hexagonal NaBC (#194); r2SCAN; photon energy at which the absorption coefficient reaches 10 μm⁻¹: 1.639 eV; reflectivity R(λ = 589 nm): 28.73 %; real refractive index (589 nm): 2.920; extinction coefficient at 589 nm: 1.010; real refractive index (193 nm): 2.298
beta-beryllium oxide; HSE06; photon energy at which the absorption coefficient reaches 10 μm⁻¹: 9.723 eV; reflectivity R(λ = 589 nm): 5.788 %; real refractive index (589 nm): 1.634; extinction coefficient at 589 nm: 0.000; real refractive index (193 nm): 1.730; extinction coefficient at 193 nm: 0.000 [expt.: BeO (hexagonal, P63mc): refractive index = 1.72 (at 589 nm)]
RbIO3 (Pmn21); HLE17; photon energy at which the absorption coefficient reaches 10 μm⁻¹: 3.493 eV; reflectivity R(λ = 589 nm): 12.23 %; real refractive index (589 nm): 2.076; extinction coefficient at 589 nm: 0.000; real refractive index (193 nm): 1.614; extinction coefficient at 193 nm: 0.650
monoclinic Sc3RbCu2O6 (#12); r2SCAN; photon energy at which the absorption coefficient reaches 10 μm⁻¹: 3.564 eV; reflectivity R(λ = 589 nm): 14.56 %; real refractive index (589 nm): 2.234; extinction coefficient at 589 nm: 0.000; real refractive index (193 nm): 2.078; extinction coefficient at 193 nm: 1.134
monoclinic CsAuO2 (#12); r2SCAN; photon energy at which the absorption coefficient reaches 10 μm⁻¹: 3.156 eV; reflectivity R(λ = 589 nm): 16.30 %; real refractive index (589 nm): 2.354; extinction coefficient at 589 nm: 0.015; real refractive index (193 nm): 1.991
Cs2TiF6 (Fm-3m); HSE06; photon energy at which the absorption coefficient reaches 10 μm⁻¹: 7.515 eV; reflectivity R(λ = 589 nm): 3.666 %; real refractive index (589 nm): 1.474; extinction coefficient at 589 nm: 0.000; real refractive index (193 nm): 1.646; extinction coefficient at 193 nm: 0.000
α-AgGaO2 (R-3m); rMGGAC; photon energy at which the absorption coefficient reaches 10 μm⁻¹: 3.397 eV; reflectivity R(λ = 589 nm): 17.17 %; real refractive index (589 nm): 2.415; extinction coefficient at 589 nm: 0.000; real refractive index (193 nm): 1.054; extinction coefficient at 193 nm: 1.080
NaCuAl2O4 (R-3m), 2 + 2 superlattice; HSE06; photon energy at which the absorption coefficient reaches 10 μm⁻¹: 4.902 eV; reflectivity R(λ = 589 nm): 8.112 %; real refractive index (589 nm): 1.796; extinction coefficient at 589 nm: 0.000; real refractive index (193 nm): 1.873; extinction coefficient at 193 nm: 0.347
KCaSb (P4/nmm); r²SCAN0; photon energy at which the absorption coefficient reaches 10 μm⁻¹: 3.508 eV; reflectivity R(λ = 589 nm): 17.21 %; real refractive index (589 nm): 2.418; extinction coefficient at 589 nm: 0.000; real refractive index (193 nm): 1.252; extinction coefficient at 193 nm: 1.564
Sr2AlNbO6 (Fm-3m); r2SCAN; photon energy at which the absorption coefficient reaches 10 μm⁻¹: 4.218 eV; reflectivity R(λ = 589 nm): 14.07 %; real refractive index (589 nm): 2.201; extinction coefficient at 589 nm: 0.000; real refractive index (193 nm): 1.522; extinction coefficient at 193 nm: 0.516
LiSrBi (P63/mmc); HSE06; photon energy at which the absorption coefficient reaches 10 μm⁻¹: 2.136 eV; reflectivity R(λ = 589 nm): 34.95 %; real refractive index (589 nm): 3.836; extinction coefficient at 589 nm: 0.450; real refractive index (193 nm): 1.077; extinction coefficient at 193 nm: 1.902
rhombohedral NaAgGa2O4 (#166), superlattice with 1/1 periodicity; HSE06; photon energy at which the absorption coefficient reaches 10 μm⁻¹: 4.406 eV; reflectivity R(λ = 589 nm): 13.44 %; real refractive index (589 nm): 2.158; extinction coefficient at 589 nm: 0.000; real refractive index (193 nm): 2.151; extinction coefficient at 193 nm: 1.421
tetragonal SrMg2Sb2 (#139); MN15-L; photon energy at which the absorption coefficient reaches 10 μm⁻¹: 1.641 eV; reflectivity R(λ = 589 nm): 42.87 %; real refractive index (589 nm): 4.209; extinction coefficient at 589 nm: 1.528; real refractive index (193 nm): 0.768; extinction coefficient at 193 nm: 2.035
BiVO4 (C2); vdW-DF2; photon energy at which the absorption coefficient reaches 10 μm⁻¹: 3.433 eV; reflectivity R(λ = 589 nm): 17.09 %; real refractive index (589 nm): 2.410; extinction coefficient at 589 nm: 0.000; real refractive index (193 nm): 2.214; extinction coefficient at 193 nm: 1.656 [expt.: BiVO4 (phase not stated): refractive index = 2.45 (at 670 nm, mean index)]
KSrSb (P4/nmm); MVS; photon energy at which the absorption coefficient reaches 10 μm⁻¹: 2.663 eV; reflectivity R(λ = 589 nm): 21.33 %; real refractive index (589 nm): 2.716; extinction coefficient at 589 nm: 0.020; real refractive index (193 nm): 0.847; extinction coefficient at 193 nm: 1.293
tetragonal RbK2CuSe2 (#139); HSE06; photon energy at which the absorption coefficient reaches 10 μm⁻¹: 4.094 eV; reflectivity R(λ = 589 nm): 9.612 %; real refractive index (589 nm): 1.899; extinction coefficient at 589 nm: 0.000; real refractive index (193 nm): 1.167; extinction coefficient at 193 nm: 1.062
tetragonal RbK2OCl (#127); RS-DDH; photon energy at which the absorption coefficient reaches 10 μm⁻¹: 6.115 eV; reflectivity R(λ = 589 nm): 4.942 %; real refractive index (589 nm): 1.572; extinction coefficient at 589 nm: 0.000; real refractive index (193 nm): 1.718; extinction coefficient at 193 nm: 0.272
tetragonal KNaLi2Se2 (#99); TASK; photon energy at which the absorption coefficient reaches 10 μm⁻¹: 5.835 eV; reflectivity R(λ = 589 nm): 8.543 %; real refractive index (589 nm): 1.826; extinction coefficient at 589 nm: 0.000; real refractive index (193 nm): 2.723; extinction coefficient at 193 nm: 0.579
Na2HgTe2 (I4/mmm); HSEsol; photon energy at which the absorption coefficient reaches 10 μm⁻¹: 3.296 eV; reflectivity R(λ = 589 nm): 18.99 %; real refractive index (589 nm): 2.542; extinction coefficient at 589 nm: 0.070; real refractive index (193 nm): 1.724; extinction coefficient at 193 nm: 1.607
SrMgAlNbO6 (F-43m); r2SCAN; photon energy at which the absorption coefficient reaches 10 μm⁻¹: 4.206 eV; reflectivity R(λ = 589 nm): 14.18 %; real refractive index (589 nm): 2.208; extinction coefficient at 589 nm: 0.000; real refractive index (193 nm): 1.526; extinction coefficient at 193 nm: 0.775
YSeCl (F-43m), on the lattice of LaSeCl; DD-r²SCANH; photon energy at which the absorption coefficient reaches 10 μm⁻¹: 4.459 eV; reflectivity R(λ = 589 nm): 15.02 %; real refractive index (589 nm): 2.265; extinction coefficient at 589 nm: 0.000; real refractive index (193 nm): 2.028; extinction coefficient at 193 nm: 2.018
trigonal Li2SrPbBi2 (#164); r²SCAN+D3(BJ); photon energy at which the absorption coefficient reaches 10 μm⁻¹: 0.907 eV; reflectivity R(λ = 589 nm): 59.88 %; real refractive index (589 nm): 4.271; extinction coefficient at 589 nm: 3.846; real refractive index (193 nm): 0.987; extinction coefficient at 193 nm: 1.877
tetragonal KInF2Cl2 (#123); r2SCAN; photon energy at which the absorption coefficient reaches 10 μm⁻¹: 5.415 eV; reflectivity R(λ = 589 nm): 5.463 %; real refractive index (589 nm): 1.610; extinction coefficient at 589 nm: 0.000; real refractive index (193 nm): 1.814; extinction coefficient at 193 nm: 0.325
cubic Rb2NaAsCl6 (#225); PBEsol; photon energy at which the absorption coefficient reaches 10 μm⁻¹: 3.348 eV; reflectivity R(λ = 589 nm): 12.81 %; real refractive index (589 nm): 2.115; extinction coefficient at 589 nm: 0.000; real refractive index (193 nm): 1.373; extinction coefficient at 193 nm: 1.084
trigonal Mg4HgZnO6 (#164); PBEsol; photon energy at which the absorption coefficient reaches 10 μm⁻¹: 2.195 eV; reflectivity R(λ = 589 nm): 17.71 %; real refractive index (589 nm): 2.359; extinction coefficient at 589 nm: 0.428; real refractive index (193 nm): 2.037; extinction coefficient at 193 nm: 0.678
rhombohedral CuAlO2 (copper aluminum oxide) (#166); r2SCAN; photon energy at which the absorption coefficient reaches 10 μm⁻¹: 3.067 eV; reflectivity R(λ = 589 nm): 16.04 %; real refractive index (589 nm): 2.330; extinction coefficient at 589 nm: 0.106; real refractive index (193 nm): 1.959; extinction coefficient at 193 nm: 0.577
cubic ScSeCl (#216); DD-r²SCANH; photon energy at which the absorption coefficient reaches 10 μm⁻¹: 3.227 eV; reflectivity R(λ = 589 nm): 22.92 %; real refractive index (589 nm): 2.837; extinction coefficient at 589 nm: 0.000; real refractive index (193 nm): 0.951; extinction coefficient at 193 nm: 0.976
monoclinic BiTaO4 (bismuth tantalate) (#5); PBEsol; photon energy at which the absorption coefficient reaches 10 μm⁻¹: 3.540 eV; reflectivity R(λ = 589 nm): 19.90 %; real refractive index (589 nm): 2.611; extinction coefficient at 589 nm: 0.000; real refractive index (193 nm): 1.661; extinction coefficient at 193 nm: 1.758
hexagonal NaAuF2 (#194); r²SCAN+rVV10; photon energy at which the absorption coefficient reaches 10 μm⁻¹: 2.346 eV; reflectivity R(λ = 589 nm): 18.16 %; real refractive index (589 nm): 2.476; extinction coefficient at 589 nm: 0.142; real refractive index (193 nm): 1.500; extinction coefficient at 193 nm: 0.745
tetragonal Cs2HgTe2 (#139); evGW0@r²SCAN; photon energy at which the absorption coefficient reaches 10 μm⁻¹: 4.523 eV; reflectivity R(λ = 589 nm): 9.617 %; real refractive index (589 nm): 1.899; extinction coefficient at 589 nm: 0.000; real refractive index (193 nm): 1.081; extinction coefficient at 193 nm: 1.308
cubic TlRbHgTe (#216); B3LYP; photon energy at which the absorption coefficient reaches 10 μm⁻¹: 2.244 eV; reflectivity R(λ = 589 nm): 35.47 %; real refractive index (589 nm): 3.939; extinction coefficient at 589 nm: 0.150; real refractive index (193 nm): 1.125; extinction coefficient at 193 nm: 1.886
cubic Pb6SiO8 (#216), lattice parameters set to Sn6SiO8 values; DD-r²SCANH; photon energy at which the absorption coefficient reaches 10 μm⁻¹: 4.370 eV; reflectivity R(λ = 589 nm): 14.54 %; real refractive index (589 nm): 2.233; extinction coefficient at 589 nm: 0.000; real refractive index (193 nm): 2.301; extinction coefficient at 193 nm: 2.074